We ran r²SCAN on an O atom (bonded to 2 In and 1 Ga; 3.97 Å from the defect) at interstitial H (charge -1; as a hydroxyl; nearest metals Zn at 2.4 Å, In at 2.7 Å, Ga at 3.0 Å, Zn at 3.4 Å and Zn at 4.0 Å) in low-density a-InGaZnO4 (ρ = 4.75 g/cm³) (remark: not checked against measurements; a learned potential made the glass; metals trap two of the electrons, and in HSE06 such forms are almost never as stable as charge +1; includes a lasting rearrangement of the glass; without the cell's charged background, about 0.2 eV higher per unit of positive charge; with the core hole its sign may differ) and found that its initial-state O 1s core-level shift (CLS) from the mean O binding energy in the defect-free film is -0.15 eV and its initial-state O 1s core-level binding energy shift relative to the same atom in the defect-free structure is -0.17 eV.